compound	system	theory	adiabatic ionization energy [eV]
gaseous triaz	name: the neutral radical of the 1,3-diisopropyltriazenido ligand	PBE0-D3(BJ)//ωB97X-D3(BJ)	6.50